Simulation summary

When NaLiSe (space group P4₂/mmc, tetragonal) is calculated with DFT (PBEsol), the calculated band gap is 2.45 eV.
We ran SCAN on SrAg5In (space group I-4m2) (remark: doubtful: it includes the strain energy of another functional's geometry) and found that its formation energy is -0.21 eV/atom.
When Br (space group R3̄m, rhombohedral) is calculated with rVV10, the lowest optical phonon at the zone centre (negative if imaginary) is -42.03 cm⁻¹.
We ran r2SCAN meta-GGA on BaAg2As2 (space group I4/mmm) and found that its density of states within about 0.2 eV of the Fermi level is 0.335 states/eV per atom.
When InGa₄PAs₄ (space group R3m, rhombohedral) (-0.75% (0001) biaxial strain) is calculated with HSE06 hybrid DFT (remark: without LO-TO splitting), the highest zone-center phonon frequency is 367 cm-1.
When rhombohedral perovskite BiAlO₃ is calculated with r2SCAN meta-GGA, the shear modulus (Hill average) is 77.49 GPa, the Young's modulus (Hill average) is 196.2 GPa, the elastic constant C11 is 318.3 GPa, the elastic constant C12 is 115.7 GPa, the elastic constant C13 is 41.90 GPa and the elastic constant C33 is 247.5 GPa.
We ran r2SCAN meta-GGA on Ti₆Mo₂CuNi₃ (space group I4mm, tetragonal) (remark: doubtful: the cell and its end members may not have kept one structure) and found that its energy of mixing from Ti3MoCu2 and Ti3MoNi2 in the P4/mmm structure is 2.813 meV/atom.
We ran DFT-LDA on Pb₃S₂Cl₂ (space group C2/m, monoclinic) and found that its volume is 29.2 Å³/atom.